When wurtzite AlN with Mg on 16.7% of the cation sites and Hf on 16.7% of the cation sites ((0001) film at 0% biaxial strain, one quasi-random Al32Mg8Hf8N48 cell, lowest unconstrained path found for polarization reversal in 48 formula units) is calculated with r2SCAN+rVV10, the cell volume per cation at the saddle point is 22.94 Å3, the c/a at the transition state is 1.563 and the computed bandgap energy (at the transition state) is 2.51 eV.

We ran DD-PBE0 on nitrogen substituting for oxygen in amorphous indium gallium zinc oxide (In:Ga:Zn = 2:3:1) (where the host O had one 1.98 Å bond to Ga and three bonds to In of 2.14, 2.20 and 2.28 Å) (remark: a learned potential made the glass; not checked against measurements, and a related check on crystals missed; a single hole may be bound too weakly; one site in one model) and found that its donor ionization energy (+/0) is -0.01 eV and its (+/0) CTL above the VBM is 3.49 eV.

We ran RPBE on rescaled rev-vdW-DF2 geometries on substitutional Ir on one Al site 5.8 Å below the Al-terminated RuAl(100) surface (remark: the same calculation in rev-vdW-DF2 missed its lab check on pure metals) and found that its reaction energy ΔE for host + Ir(s) → Ir-substituted host + Al(s) is 2.09 eV.

When the bond-breaking step CH3CH2OH* → CH3CHOH* + H* on iodine-precovered molybdenum (110), 5.3 I nm⁻² (simulation cell of 1.12 nm² in the surface plane) is calculated with RPBE//rev-vdW-DF2 (remark: not checked against measurements; the layer rearranges into a higher form than its reference, and a lower one may exist), the surface reaction energy ΔE, each adsorbate in its own cell is 0.82 eV.

We ran harmonic transition-state theory on r2SCAN+rVV10//rev-vdW-DF2 on SiFCH3* dissociation to SiCH3* + F* on the Ti5Si3(0001) surface exposing both Si and Ti (remark: the same calculation in rev-vdW-DF2 missed its lab check on barriers; run without spin, with rev-vdW-DF2's change with spin added; the program warned about an electronic state; the barrier may be too low, as DFT didn't follow the whole path) and found that its log10(kf/s⁻¹) at 200 °C is 11.0, its log10(kf/s⁻¹) at 300 °C is 11.3, its log10(kf/s⁻¹) at 400 °C is 11.6 and its log10 kb (s⁻¹ per site, unit coverages) at 300 °C is 2.8.

We ran RPBE//rev-vdW-DF2 on TaF on the Al-terminated (110) surface of Al3Ta precovered with 9.3 C/nm² (simulation cell of 1.4 nm² in the surface plane) (remark: the same calculation in rev-vdW-DF2 missed its lab check on clean surfaces; the surface itself rearranges; the layer rearranges into a lower form than its reference; an adsorbed state may be short-lived; the layer has a lower arrangement that the search missed; the search may have missed a lower arrangement of the layer; may include a further rebuilding of the surface) and found that its formation energy with Ta(s), HF(g) and H2(g) as reference states is -2.44 eV and its shift in adsorption energy vs. the clean surface (positive if weaker) is -2.19 eV.

When a substitutional Pt dopant adjacent to a substitutional Se dopant in diamond cubic elemental silicon in Fd-3m (charge 0, spin 1, about C3v symmetry, nucleus: Si with 1 Pt at 2.32 Å and 3 Si at 2.34 to 2.36 Å, 2.32 Å from the atom with the most spin, mean of 3 alike) is calculated with HSE06 (remark: the ground state is unsure; sensitive to the k-mesh; rough, as it's sensitive to the k-mesh; the isotropic part lacks core polarization), the Fermi-contact hyperfine coupling a for silicon-29 is -61.5 MHz and the ²⁹Si dipolar hyperfine coupling T (A∥ = a_iso + 2T) is -9.87 MHz.

When the conversion of adsorbed N2O to adsorbed N2 plus adsorbed oxygen on Ru(0001) covered beforehand by 1.3 COD per nm² (1.59 nm² cell, cod: 1,5-cyclooctadiene) is calculated with RPBE//rev-vdW-DF2, the activation energy from the adsorbed reactant is 0.05 eV, the Ea,rev (from separately adsorbed products) is 3.04 eV and the ETS − E(gas-phase reactant) is -0.13 eV.